- AsRhF6 (R-3, No. 148): TPSSh calculated band gap 2.6 eV